[HSE06 + SOC] ZnS0.4375Se0.5625/MgS0.5Se0.5 interface, strained to MgS0.875Se0.125 (110): electron barrier from the first layer into the second = 0.645 eV, hole barrier from the first layer into the second = 0.881 eV, calculated first layer's gap = 2.349 eV, calculated second layer's gap = 3.875 eV
[a dielectric-dependent hybrid + SOC] SrHf0.25Ge0.75O3/SrGeO3 interface, strained to SrHf0.25Ge0.75O3 (001) (remark: this method failed a lab check: barrier for electrons): electron barrier from the first layer into the second = -2.195 eV
[r²SCAN+rVV10] Ru(10-10) [P6_3/mmc]/WP2(010) [Cmc2_1]: work of separation = 3.69 J/m², shortest distance across = 2.21 Å, contact potential = -0.17 eV
[r²SCAN+rVV10] Pd(001)/Ta-terminated Ta2N(10−11) (remark: this method failed its lab check): work of separation = 5.32 J/m², work of adhesion (at most twice the metal's surface energy) = 4.20 J/m², contact angle = 0 degrees